- F6 Sn1 Sr1 in P312, no. 149: r2SCAN shifted to the HSE06 gap absorption threshold for vertical transitions at α = 1 μm⁻¹ 8.29 eV, theoretical absorption threshold measured from the band-gap energy 0.25 eV, absorption threshold for vertical transitions at α = 10 μm⁻¹ 8.70 eV, direct absorption coefficient at 589 nm 0.00 per μm, maximum theoretical PV efficiency for a 0.5-micrometer-thick absorber (direct absorption only) 0.0 %
- beta-MoO<sub>3</sub>: r2SCAN shifted to the HSE06 gap absorption threshold for vertical transitions at α = 1 μm⁻¹ 3.63 eV, theoretical absorption threshold measured from the band-gap energy 0.58 eV, absorption threshold for vertical transitions at α = 10 μm⁻¹ 3.92 eV, direct absorption coefficient at 589 nm 0.00 per μm, maximum theoretical PV efficiency for a 0.5-micrometer-thick absorber (direct absorption only) 1.2 %
- Li1 Rb1 Se2 Zn1 in I-4m2, no. 119: r2SCAN shifted to the HSE06 gap absorption threshold for vertical transitions at α = 1 μm⁻¹ 2.95 eV, theoretical absorption threshold measured from the band-gap energy 0.03 eV, absorption threshold for vertical transitions at α = 10 μm⁻¹ 3.80 eV, direct absorption coefficient at 589 nm 0.00 per μm, maximum theoretical PV efficiency for a 0.5-micrometer-thick absorber (direct absorption only) 5.1 %
- C<sub>20</sub>H<sub>12</sub>Ag<sub>2</sub>O<sub>4</sub> in C2/c, no. 15: r2SCAN+rVV10 shifted to the HSE06 gap absorption threshold for vertical transitions at α = 1 μm⁻¹ 3.75 eV, theoretical absorption threshold measured from the band-gap energy 0.03 eV, absorption threshold for vertical transitions at α = 10 μm⁻¹ 4.22 eV, direct absorption coefficient at 589 nm 0.00 per μm, maximum theoretical PV efficiency for a 0.5-micrometer-thick absorber (direct absorption only) 0.4 %
- Ag1 K2 P1 S4 in P-1, no. 2: r2SCAN+rVV10 shifted to the HSE06 gap absorption threshold for vertical transitions at α = 1 μm⁻¹ 3.61 eV, theoretical absorption threshold measured from the band-gap energy 0.19 eV, absorption threshold for vertical transitions at α = 10 μm⁻¹ 4.43 eV, direct absorption coefficient at 589 nm 0.00 per μm, maximum theoretical PV efficiency for a 0.5-micrometer-thick absorber (direct absorption only) 0.9 %
- Li3 S3 Y1 in R-3, no. 148: r2SCAN shifted to the HSE06 gap absorption threshold for vertical transitions at α = 1 μm⁻¹ 4.33 eV, theoretical absorption threshold measured from the band-gap energy 0.35 eV, absorption threshold for vertical transitions at α = 10 μm⁻¹ 4.59 eV, direct absorption coefficient at 589 nm 0.00 per μm, maximum theoretical PV efficiency for a 0.5-micrometer-thick absorber (direct absorption only) 0.0 %
- O2 Rb2 Zn1 in Ibam, no. 72: r2SCAN shifted to the HSE06 gap absorption threshold for vertical transitions at α = 1 μm⁻¹ 3.67 eV, theoretical absorption threshold measured from the band-gap energy 0.09 eV, absorption threshold for vertical transitions at α = 10 μm⁻¹ 4.84 eV, direct absorption coefficient at 589 nm 0.00 per μm, maximum theoretical PV efficiency for a 0.5-micrometer-thick absorber (direct absorption only) 0.7 %
- C<sub>15</sub>H<sub>18</sub>N<sub>4</sub>O<sub>2</sub> in P-1, no. 2: r2SCAN+rVV10 shifted to the HSE06 gap absorption threshold for vertical transitions at α = 1 μm⁻¹ 4.64 eV, theoretical absorption threshold measured from the band-gap energy 0.04 eV, absorption threshold for vertical transitions at α = 10 μm⁻¹ 4.77 eV, direct absorption coefficient at 589 nm 0.00 per μm, maximum theoretical PV efficiency for a 0.5-micrometer-thick absorber (direct absorption only) 0.0 %
- H2 Se1 Si1 in Pnna, no. 52: r2SCAN+rVV10 shifted to the HSE06 gap absorption threshold for vertical transitions at α = 1 μm⁻¹ 4.25 eV, theoretical absorption threshold measured from the band-gap energy 0.30 eV, absorption threshold for vertical transitions at α = 10 μm⁻¹ 4.67 eV, direct absorption coefficient at 589 nm 0.00 per μm, maximum theoretical PV efficiency for a 0.5-micrometer-thick absorber (direct absorption only) 0.0 %
- Ca(BF4)2 in R-3: r2SCAN+rVV10 shifted to the HSE06 gap absorption threshold for vertical transitions at α = 1 μm⁻¹ 11.24 eV, theoretical absorption threshold measured from the band-gap energy 0.24 eV, absorption threshold for vertical transitions at α = 10 μm⁻¹ 11.76 eV, direct absorption coefficient at 589 nm 0.00 per μm, maximum theoretical PV efficiency for a 0.5-micrometer-thick absorber (direct absorption only) 0.0 %
- B1 Ba1 Bi1 O4 in C2/m, no. 12: r2SCAN shifted to the HSE06 gap absorption threshold for vertical transitions at α = 1 μm⁻¹ 4.70 eV, theoretical absorption threshold measured from the band-gap energy 0.56 eV, absorption threshold for vertical transitions at α = 10 μm⁻¹ 5.06 eV, direct absorption coefficient at 589 nm 0.00 per μm, maximum theoretical PV efficiency for a 0.5-micrometer-thick absorber (direct absorption only) 0.0 %
- NaGaSn2F8 in P-1: r2SCAN shifted to the HSE06 gap absorption threshold for vertical transitions at α = 1 μm⁻¹ 4.40 eV, theoretical absorption threshold measured from the band-gap energy 0.17 eV, absorption threshold for vertical transitions at α = 10 μm⁻¹ 4.52 eV, direct absorption coefficient at 589 nm 0.00 per μm, maximum theoretical PV efficiency for a 0.5-micrometer-thick absorber (direct absorption only) 0.0 %
- F10 K4 Mn3 in I4/mmm, no. 139: r2SCAN+U shifted to the HSE06 gap absorption threshold for vertical transitions at α = 1 μm⁻¹ 6.47 eV, theoretical absorption threshold measured from the band-gap energy 1.49 eV, absorption threshold for vertical transitions at α = 10 μm⁻¹ 7.73 eV, direct absorption coefficient at 589 nm 0.00 per μm, maximum theoretical PV efficiency for a 0.5-micrometer-thick absorber (direct absorption only) 0.0 %
- Ba1 H4 Pt1 in Immm, no. 71: r2SCAN shifted to the HSE06 gap absorption threshold for vertical transitions at α = 1 μm⁻¹ 3.25 eV, theoretical absorption threshold measured from the band-gap energy 0.34 eV, absorption threshold for vertical transitions at α = 10 μm⁻¹ 3.57 eV, direct absorption coefficient at 589 nm 0.00 per μm, maximum theoretical PV efficiency for a 0.5-micrometer-thick absorber (direct absorption only) 2.2 %
- Ba1 O6 P2 Rb2 in C2/m, no. 12: r2SCAN shifted to the HSE06 gap absorption threshold for vertical transitions at α = 1 μm⁻¹ 6.42 eV, theoretical absorption threshold measured from the band-gap energy 0.42 eV, absorption threshold for vertical transitions at α = 10 μm⁻¹ 7.05 eV, direct absorption coefficient at 589 nm 0.00 per μm, maximum theoretical PV efficiency for a 0.5-micrometer-thick absorber (direct absorption only) 0.0 %
- Bi1 Ho1 Li2 S4 in P2/m, no. 10: r2SCAN shifted to the HSE06 gap (remark: 4f levels left out) absorption threshold for vertical transitions at α = 1 μm⁻¹ 3.14 eV, theoretical absorption threshold measured from the band-gap energy 0.48 eV, absorption threshold for vertical transitions at α = 10 μm⁻¹ 3.65 eV, direct absorption coefficient at 589 nm 0.00 per μm, maximum theoretical PV efficiency for a 0.5-micrometer-thick absorber (direct absorption only) 2.9 %
- C<sub>10</sub>H<sub>12</sub>N<sub>2</sub>O<sub>6</sub>S<sub>2</sub> in P2<sub>1</sub>/c, no. 14: r2SCAN+rVV10 shifted to the HSE06 gap absorption threshold for vertical transitions at α = 1 μm⁻¹ 3.59 eV, theoretical absorption threshold measured from the band-gap energy 0.00 eV, absorption threshold for vertical transitions at α = 10 μm⁻¹ 3.97 eV, direct absorption coefficient at 589 nm 0.00 per μm, maximum theoretical PV efficiency for a 0.5-micrometer-thick absorber (direct absorption only) 0.9 %
- C<sub>3</sub>BiH<sub>9</sub> in P-1, no. 2: r2SCAN+rVV10 shifted to the HSE06 gap absorption threshold for vertical transitions at α = 1 μm⁻¹ 4.58 eV, theoretical absorption threshold measured from the band-gap energy 0.05 eV, absorption threshold for vertical transitions at α = 10 μm⁻¹ 4.80 eV, direct absorption coefficient at 589 nm 0.00 per μm, maximum theoretical PV efficiency for a 0.5-micrometer-thick absorber (direct absorption only) 0.0 %
- Ag2 B1 Ga1 S4 in I-4, no. 82: r2SCAN shifted to the HSE06 gap absorption threshold for vertical transitions at α = 1 μm⁻¹ 3.10 eV, theoretical absorption threshold measured from the band-gap energy 0.28 eV, absorption threshold for vertical transitions at α = 10 μm⁻¹ 3.79 eV, direct absorption coefficient at 589 nm 0.00 per μm, maximum theoretical PV efficiency for a 0.5-micrometer-thick absorber (direct absorption only) 3.6 %
- Sr2Al2SiO7 in P21: r2SCAN shifted to the HSE06 gap absorption threshold for vertical transitions at α = 1 μm⁻¹ 6.32 eV, theoretical absorption threshold measured from the band-gap energy 0.34 eV, absorption threshold for vertical transitions at α = 10 μm⁻¹ 7.53 eV, direct absorption coefficient at 589 nm 0.00 per μm, maximum theoretical PV efficiency for a 0.5-micrometer-thick absorber (direct absorption only) 0.0 %
- C17H19Co in P21: r2SCAN+rVV10 shifted to the HSE06 gap absorption threshold for vertical transitions at α = 1 μm⁻¹ 3.52 eV, theoretical absorption threshold measured from the band-gap energy 0.03 eV, absorption threshold for vertical transitions at α = 10 μm⁻¹ 4.19 eV, direct absorption coefficient at 589 nm 0.00 per μm, maximum theoretical PV efficiency for a 0.5-micrometer-thick absorber (direct absorption only) 0.7 %
- Cs1 La1 S1 Se1 in R3m, no. 160: r2SCAN+rVV10 shifted to the HSE06 gap absorption threshold for vertical transitions at α = 1 μm⁻¹ 3.35 eV, theoretical absorption threshold measured from the band-gap energy 0.32 eV, absorption threshold for vertical transitions at α = 10 μm⁻¹ 3.52 eV, direct absorption coefficient at 589 nm 0.00 per μm, maximum theoretical PV efficiency for a 0.5-micrometer-thick absorber (direct absorption only) 1.7 %
- UGeO4 in I41/a: r2SCAN+U shifted to the HSE06 gap absorption threshold for vertical transitions at α = 1 μm⁻¹ 3.07 eV, theoretical absorption threshold measured from the band-gap energy 0.01 eV, absorption threshold for vertical transitions at α = 10 μm⁻¹ 3.51 eV, direct absorption coefficient at 589 nm 0.00 per μm, maximum theoretical PV efficiency for a 0.5-micrometer-thick absorber (direct absorption only) 3.5 %
- Cs5 F2 Nb1 S4 in Amm2, no. 38: r2SCAN+rVV10 shifted to the HSE06 gap absorption threshold for vertical transitions at α = 1 μm⁻¹ 3.77 eV, theoretical absorption threshold measured from the band-gap energy 0.02 eV, absorption threshold for vertical transitions at α = 10 μm⁻¹ 3.83 eV, direct absorption coefficient at 589 nm 0.00 per μm, maximum theoretical PV efficiency for a 0.5-micrometer-thick absorber (direct absorption only) 0.4 %
- Br6 Cs1 Na1 Th1 in P-31c, no. 163: r2SCAN+rVV10 shifted to the HSE06 gap absorption threshold for vertical transitions at α = 1 μm⁻¹ 5.83 eV, theoretical absorption threshold measured from the band-gap energy 0.11 eV, absorption threshold for vertical transitions at α = 10 μm⁻¹ 5.91 eV, direct absorption coefficient at 589 nm 0.00 per μm, maximum theoretical PV efficiency for a 0.5-micrometer-thick absorber (direct absorption only) 0.0 %
- CsErSe2 in R-3m: r2SCAN+rVV10 shifted to the HSE06 gap (remark: 4f levels left out) absorption threshold for vertical transitions at α = 1 μm⁻¹ 3.37 eV, theoretical absorption threshold measured from the band-gap energy 0.80 eV, absorption threshold for vertical transitions at α = 10 μm⁻¹ 3.44 eV, direct absorption coefficient at 589 nm 0.00 per μm, maximum theoretical PV efficiency for a 0.5-micrometer-thick absorber (direct absorption only) 1.3 %
- K3 O6 Pr2 Sm1 in C2/m, no. 12: r2SCAN shifted to the HSE06 gap (remark: 4f levels left out) absorption threshold for vertical transitions at α = 1 μm⁻¹ 5.21 eV, theoretical absorption threshold measured from the band-gap energy 0.08 eV, absorption threshold for vertical transitions at α = 10 μm⁻¹ 5.44 eV, direct absorption coefficient at 589 nm 0.00 per μm, maximum theoretical PV efficiency for a 0.5-micrometer-thick absorber (direct absorption only) 0.0 %
- MnSn2O2Br2 in C2/m: r2SCAN+U+rVV10 shifted to the HSE06 gap absorption threshold for vertical transitions at α = 1 μm⁻¹ 3.00 eV, theoretical absorption threshold measured from the band-gap energy 0.24 eV, absorption threshold for vertical transitions at α = 10 μm⁻¹ 3.56 eV, direct absorption coefficient at 589 nm 0.00 per μm, maximum theoretical PV efficiency for a 0.5-micrometer-thick absorber (direct absorption only) 4.2 %
- Cs1 F5 V1 in C2/c, no. 15: r2SCAN+U shifted to the HSE06 gap absorption threshold for vertical transitions at α = 1 μm⁻¹ 3.34 eV, theoretical absorption threshold measured from the band-gap energy 0.00 eV, absorption threshold for vertical transitions at α = 10 μm⁻¹ 3.36 eV, direct absorption coefficient at 589 nm 0.00 per μm, maximum theoretical PV efficiency for a 0.5-micrometer-thick absorber (direct absorption only) 0.9 %
- FeBr2·4H2O in P21/c: r2SCAN+U+rVV10 shifted to the HSE06 gap absorption threshold for vertical transitions at α = 1 μm⁻¹ 5.62 eV, theoretical absorption threshold measured from the band-gap energy 1.47 eV, absorption threshold for vertical transitions at α = 10 μm⁻¹ 5.91 eV, direct absorption coefficient at 589 nm 0.00 per μm, maximum theoretical PV efficiency for a 0.5-micrometer-thick absorber (direct absorption only) 0.0 %
- C<sub>10</sub>H<sub>8</sub>CuN<sub>2</sub>O<sub>6</sub>PV in P-1, no. 2: r2SCAN+rVV10 shifted to the HSE06 gap absorption threshold for vertical transitions at α = 1 μm⁻¹ 3.74 eV, theoretical absorption threshold measured from the band-gap energy 0.00 eV, absorption threshold for vertical transitions at α = 10 μm⁻¹ 4.62 eV, direct absorption coefficient at 589 nm 0.00 per μm, maximum theoretical PV efficiency for a 0.5-micrometer-thick absorber (direct absorption only) 0.2 %
- Ba3 Nb2 O9 Sr1 in P6<sub>3</sub>/mmc, no. 194: r2SCAN shifted to the HSE06 gap absorption threshold for vertical transitions at α = 1 μm⁻¹ 5.17 eV, theoretical absorption threshold measured from the band-gap energy 0.20 eV, absorption threshold for vertical transitions at α = 10 μm⁻¹ 5.80 eV, direct absorption coefficient at 589 nm 0.00 per μm, maximum theoretical PV efficiency for a 0.5-micrometer-thick absorber (direct absorption only) 0.0 %